First-principles data

With DFT-PBEsol, we obtain for La2SrS2F4 (I4/mmm, no. 139) (+0.5% biaxial strain in the (001) plane) a volume per atom of 17.7 Å^3/atom.
Calculations on GaLa2Te (Cmcm, no. 63) with r²SCAN+D4 yield a volume per atom of 31.3 Å^3/atom.
Calculations on Al4AsSbBi2 (P2/m, no. 10) (at 1 GPa) with DFT-HSE06 yield a volume per atom of 22.8 Å^3/atom.
With PET-MAD-S 1.6 (machine-learned potential), we obtain for CsAgPo (P4/nmm) (+3% biaxial strain in the (001) plane) a volume per atom of 39.2 Å^3/atom.
Calculations on Heusler InNi2Mg with TM yield a volume per atom of 14.1 Å^3/atom.
With DFT-PBEsol, we obtain for AlGa2N3 (I-4m2, no. 119) (-2.25% biaxial strain in the (110) plane) a volume per atom of 10.8 Å^3/atom.
Calculations on half-Heusler BiPdLa with DFT-PBEsol yield a volume per atom of 26.7 Å^3/atom.
With DFT-PBEsol, we obtain for Lu3LaO6 (Pmn21, no. 31) (-1% biaxial strain in the (100) plane) a volume per atom of 12.5 Å^3/atom.
Calculations on ordered In3Se1.5S0.5 (Pm, no. 6) with DFT-PBEsol yield a volume per atom of 25.4 Å^3/atom.
Calculations on InIrFeTi (F-43m, no. 216) with PET-OMat-S (machine-learned potential) yield a volume per atom of 15.1 Å^3/atom.
Calculations on CdHgZn4Se2Te4 (C2) with DFT-HSE06 yield a volume per atom of 29.0 Å^3/atom.
With DFT-PBEsol, we obtain for YLuPAsO8 (I-4m2) a volume per atom of 12.2 Å^3/atom.
With DFT-HSE06, we obtain for GaPt2Ca2 (C2/m, no. 12) a volume per atom of 21.4 Å^3/atom.
With DFT-HSE06, we obtain for CdZnSrF6 (P312, no. 149) a volume per atom of 15.6 Å^3/atom.
Calculations on PdTlKClBr3 (Pm, no. 6) with DFT-HSE06 yield a volume per atom of 34.7 Å^3/atom.
Calculations on ordered Ga0.8Al0.2P (R3m, no. 160) with PET-MAD-S 1.6+D3(BJ) (machine-learned potential) yield a volume per atom of 20.0 Å^3/atom.
Calculations on Ba4AsTe2I (I4/mmm, no. 139) with MS-PBEl yield a volume per atom of 44.1 Å^3/atom.
With DFT-HSE06, we obtain for Cu2BeBrCl3 (Cm, no. 8) a volume per atom of 22.1 Å^3/atom.
With OFR2, we obtain for RuY2Si (P4/mmm, no. 123) a volume per atom of 20.3 Å^3/atom.
With DFT-PBEsol, we obtain for HfSi2C3 (P3m1, no. 156) a volume per atom of 12.0 Å^3/atom.
With PET-OMAD-S (machine-learned potential), we obtain for AlTaTiC (P-6m2, no. 187) a volume per atom of 13.8 Å^3/atom.
Calculations on GaInZnGeN4 (Pm, no. 6) with optB88-vdW yield a volume per atom of 13.0 Å^3/atom.
Calculations on IrPtSi (F-43m, no. 216) with LAK yield a volume per atom of 15.3 Å^3/atom.
With TM, we obtain for RuRhGa2 (Fm-3m) a volume per atom of 13.4 Å^3/atom.